Computed values

1. α-quartz SiO2 (space group P3221), S on O's site next to interstitial Na, charge 0, spin 1/2, about C1 symmetry, nucleus: O with 2 Si at 1.61 Å, 3.63 Å from the atom with the most spin: DD-PBE0 on HSE06 geometries isotropic ¹⁷O hyperfine coupling a -7.54 MHz, axial ¹⁷O hyperfine coupling b (A∥ = a + 2b) -1.27 MHz, quadrupole coupling eQVzz/h of ¹⁷O -5.45 MHz, net spin on the atom (in its Voronoi cell) 0.024 electrons
2. amorphous In-Ga oxide (In:Ga = 1:2), O atom (of those within 4 Å) whose 1s level changes most at an O vacancy holding one H (charge -1; with two electrons trapped on metals): LAK ΔSCF on r2SCAN geometries (remark: not checked against measurements; a learned potential made the glass; without the cell's charged background, about 0.2 eV higher per unit of positive charge; some sites may ionize in a larger cell; some sites aren't minima in HSE06; some sites include a lasting rearrangement of the glass; most sites are probably less stable than at charge +1) core-level O 1s binding-energy shift (relative to its element's mean in the defect-free film, mean over 25 sites) -0.25 eV, core-level O 1s binding-energy shift (relative to its element's mean in the defect-free film, lowest of 25 sites) -1.13 eV, core-level O 1s binding-energy shift (relative to its element's mean in the defect-free film, highest of 25 sites) 0.67 eV, core-level O 1s binding-energy shift (relative to its element's mean in the defect-free film, mean over the 5 sites where it's bonded to 3 Ga) 0.27 eV, core-level O 1s binding-energy shift (relative to its element's mean in the defect-free film, mean over the 6 sites where it's bonded to 2 In and 1 Ga) -0.85 eV, core-level O 1s binding-energy shift (relative to its element's mean in the defect-free film, mean over the 3 sites where it's bonded to 2 In and 2 Ga) -0.25 eV
3. reactant complex of the gas-phase ligand exchange Nb((CH3)3CN)(N(CH3)2)3 + BCl3 → Nb((CH3)3CN)(N(CH3)2)2Cl + BCl2N(CH3)2, S = 0: ωB97X-D3(BJ) Nb-N distance (bond that the reaction breaks) 2.26 Å, Nb-N Mayer bond order (bond that the reaction breaks) 0.41, B-Cl distance (bond that the reaction breaks) 1.91 Å, B-Cl Mayer bond order (bond that the reaction breaks) 0.89, Nb-Cl distance (bond that the reaction forms) 2.87 Å, Nb-Cl Mayer bond order (bond that the reaction forms) 0.38
4. In-doped AlN (P63mc, 2.78% of Al sites substituted, 1.3×10²¹ cm⁻³), without spin-orbit coupling, periodic arrangement of neutral dopant atoms, undoped bulk r2SCAN cell dimensions: HSE06 on r2SCAN geometries (remark: this method missed its lab check) calculated change in the band gap on doping (between the host-like band edges) -0.203 eV
5. MgO (space group Fm-3m), Re on Mg's site, charge +1, spin 1, about D4h symmetry, nucleus: O with 6 Mg at 2.07 to 2.12 Å, 4.69 Å from the atom with the most spin, mean of 16 alike: r2SCAN on HSE06 geometries (remark: in a test radical the isotropic part was over 25% off the all-electron value) isotropic ¹⁷O hyperfine coupling a -0.38 MHz, axial ¹⁷O hyperfine coupling b (A∥ = a + 2b) -0.17 MHz
6. niobium monocarbide (space group Fm-3m), boron interstitial, lowest-energy site, B coordinated by 3 C and 1 Nb: DFT-r2SCAN shortest B-C distance 1.66 Å, shortest B-Nb distance 2.09 Å, distance of B from the nearest ideal Nb site 1.62 Å
7. gaseous Hf(NMe2)2(OMe), name: bis(dimethylamido)(methoxo)hafnium: binary-encounter-Bethe (BEB) theory on G0W0 levels//ωB97X-D3(BJ) (remark: not checked against measurements) total electron-impact ionization cross section at 8 eV 0.704 Å², total electron-impact ionization cross section at 10 eV 1.83 Å², total electron-impact ionization cross section at 12 eV 3.32 Å², total electron-impact ionization cross section at 15 eV 6.07 Å², total electron-impact ionization cross section at 20 eV 12.1 Å², total electron-impact ionization cross section at 30 eV 20.4 Å²
8. 2H-tungsten diselenide, phosphorus–vacancy defect pair (P_Se–Va_W), 2H polytype, at the measured lattice, charge -1, Cs symmetry, local vibrational mode: the highest of 2: DFT-r2SCAN (remark: the ground state's spin is unsure) harmonic wavenumber 401 cm-1
9. α-In2Se3-type In2S3 bilayer with the fourfold sides facing outward, sliding AbBcA BaCcB → AbBcA CbAaC, εxx = εyy = +4%, atomic planes listed from the bottom, A/B/C for anions and a/b/c for cations: DFT (LDA) (remark: not checked against measurements) lattice constant (fixed at the lone layer's with this strain) 3.977 Å, change in the electrostatic potential step (vacuum above minus below) 9.3 mV, switchable 2D polarization (half the magnitude of the change in the vertical dipole per area) 0.041 pC/m, peak interlayer shear stress 527 MPa, 2D elastic constant C11 of one layer 64.5 N/m, 2D elastic constant C12 of one layer 23.3 N/m
10. diniobium nitride (space group P-31m), yttrium diffusing by the vacancy mechanism, substitutional on the Nb site, paired with V_Nb: DFT-r2SCAN (remark: not checked against measurements; activation energies built on it missed their lab check) migration barrier (within the (001) plane) 3.40 eV, upper bound on the migration barrier (in all three dimensions) 3.64 eV, top of the highest hop in which the guest moves (above the lowest guest-vacancy pair) 2.02 eV
11. amorphous gallium zinc oxide (5:1 Ga:Zn) with one O replaced by N, average over sites, Fermi energy at the conduction band bottom, with respect to ½N2 and ½O2: DFT-r2SCAN (remark: a learned potential made the glass; not checked against measurements, and a related check on crystals missed; a single hole may be bound too weakly) formation energy (charge 0) 4.56 eV
12. oxidation of the In–P bond in the InP cluster model In(OH)2(H2O)-PH2 by Br2 in aqueous solution, 1 M etchant, +3 explicit H2O, multi-step oxidation: B3LYP-D4/C-PCM (remark: this method missed its lab check; rough, as its top isn't a saddle; the metal has fewer neighbors than in many solids, so may react far more easily than its film; the metal may hold too few waters; ωB97M-V's barriers on metals are below measured ones) Gibbs energy rise at 25 °C (between the two points that set ωB97M-V's barrier) 14.4 kJ/mol
13. interstitial H in amorphous In-Si-Zn oxide (In:Si:Zn = 3:1:2), 145-atom sample no. 5: HISS + transition-state theory with r2SCAN prefactors (remark: a learned potential made the glass; the activation energy is too high, to judge by measurements on In-Ga-Zn oxides) activation energy of the defect's diffusivity (charge +1, 100 to 400 °C) 1.23 eV, log10 of the diffusivity's Arrhenius prefactor in cm²/s (charge +1, 100 to 400 °C) -1.1
14. H-covered InN(0001)-2×2 with N adatoms, reaction CH3(g) + H* → CH4(g) (abstraction by a radical) at a surface N adatom, 1.30 nm² cell: r2SCAN+rVV10 zero-point correction to the transition-state energy (relative to the separated reactants) -0.03 eV, zero-point correction to the reaction energy (from the separated reactants to the separated products) 0.10 eV
15. 4H-SiC (space group P63mc), F on C's site next to vanadium (V, which isn't a vacancy) on Si's site, 4H polytype, charge -1, spin 3/2, on the hexagonal site of Si and the quasi-cubic site of C, about Cs symmetry, nucleus: F with 1 Si at 1.62 Å and 1 V at 1.97 Å, part of the defect, 1.97 Å from the atom with the most spin: PBEsol on HSE06 geometries (remark: in a test radical the isotropic part was over 25% off the all-electron value) isotropic ¹⁹F hyperfine coupling a 2.69 MHz, axial ¹⁹F hyperfine coupling b (A∥ = a + 2b) 22.5 MHz
16. fluorine-terminated anatase TiO2(101) with 5.2 terminal and 5.2 bridging F atoms per square nanometre, O atom (bonded to H and C; donating an H bond to F) of intact adsorbed HCOOH, coverage = 0.86/nm2: r2SCAN+rVV10 bond length O-H 0.99 Å, bond length O-C 1.30 Å, hydrogen-bond length from H to its acceptor (donated to F) 1.79 Å, height above the adsorbate-free surface's top heavy atom 1.6 Å
17. Al vacancy near the interface of Al0.5Ga0.5N strained in-plane to the GaN(0001) lattice, 1.6 Å into the Al0.5Ga0.5N from interface 1, the Ga face, (0001), of GaN against Al0.5Ga0.5N, at a site bonded to 4 N, Fermi level at the VBM of GaN, against fcc Al: DFT-HSE06 (remark: one site in one model; a hybrid's energy for a metal is a doubtful reference; not checked against measurements) formation energy (charge 0) 9.63 eV, formation energy (charge -1) 10.99 eV, formation energy (charge -2) 12.74 eV, formation energy (charge -3) 14.86 eV
18. diamond cubic silicon (space group Fd-3m), arsenic–platinum defect pair (As_Si–Pt_Si), spin magnetic moments of 0 and 1 μB in charge states +1 and 0, respectively: DD-r2SCAN (remark: the carrier changes its orbital on the way; from an extrapolated curve; such barriers missed their lab check, and real ones can be far lower) classical capture barrier from the configuration-coordinate curves (hole capture at charge 0) 0.44 eV
19. As at the Σ7 (21-30)[0001] symmetric tilt grain boundary in hcp Ru, one solute atom per 0.61 nm²: RPBE (remark: only its sign in r2SCAN was checked against measurements; the host has moments that may be an artifact) Rice-Wang change in the work of separation per solute atom (negative if embrittling) (solute at its most stable site on either fracture surface) -1.72 eV
20. amorphous In-Ga-Zn oxide (In:Ga:Zn = 5:1:3), O atom (bonded to 1 In and 3 Zn; 2.42 Å from the defect) at an O vacancy holding two H (charge 0; as two H on metals; the missing O was bonded to 2 In, 1 Ga and 1 Zn; nearest metals Zn at 2.1 Å, Ga at 2.1 Å, In at 2.2 Å, In at 2.3 Å and In at 3.4 Å): HSE06 on r2SCAN geometries (remark: such values missed their lab check; a learned potential made the glass) quadrupole coupling C_Q of ¹⁷O -1.72 MHz
21. gaseous TeH(OSiMe3), name: hydrido(trimethylsiloxo)tellurium: G0W0@ωB97X-D3(BJ)//ωB97X-D3(BJ) binding energy of occupied level 1 (counted from the highest, with levels of like energy grouped) 8.3 eV
22. threefold-coordinated Ge with two Si and one Ge neighbours and an unpaired dangling bond, near SiO2 on relaxed Si0.5Ge0.5(001), 0.5 Å into the Si0.5Ge0.5 from interface 2, total charge 0, reaction: Ge-H + HCl → Ge-Cl + H2: HISS + transition-state theory with a kT/h prefactor (remark: one path at one site in one model; the start differs between HSE06 and r2SCAN; not checked against measurements) log10 of the zero-point-corrected forward rate per second (at 125 °C) -5.9, log10 of the zero-point-corrected forward rate per second (at 400 °C) 2.0
23. gas-phase protolysis TaH3Cp2 + HBr → TaH2Cp2Br + H2: ωB97M-V//ωB97X-D3(BJ) Eckart tunneling factor at the highest transition state (100 °C) 1.2, Eckart tunneling factor at the highest transition state (200 °C) 1.1, Eckart tunneling factor at the highest transition state (300 °C) 1.1, Eckart tunneling factor at the highest transition state (400 °C) 1.1
24. otherwise H-terminated Ge(001)-(2×1), reaction Ge2H6(g) → Ge2H5* + H* (dissociative adsorption; Ge2H5 goes to the Ge atom and H to the Sn atom) at the two atoms of one dimer (bare Ge and bare Sn), lateral cell area of 2.56 nm²: r2SCAN+rVV10 (remark: this method missed its lab check on barriers) activation barrier (from the adsorbed state) 0.84 eV, transition-state energy (relative to the separated reactants) 0.28 eV, reverse barrier 1.78 eV, overall barrier (largest rise from any state to a later one) 0.84 eV